Simulation summary

Calculations on Sr2CuAtO6 (I4/m) with r2SCAN+U yield an average Bader volume of Sr of 16.6 Å^3, an average Bader volume of Cu of 8.6 Å^3, an average Bader volume of At of 12.4 Å^3 and an average Bader volume of O of 13.4 Å^3.
Calculations on Mg4AuZn (I422) with r2SCAN yield an average Bader volume of Mg of 10.3 Å^3, an average Bader volume of Au of 42.4 Å^3 and an average Bader volume of Zn of 33.8 Å^3.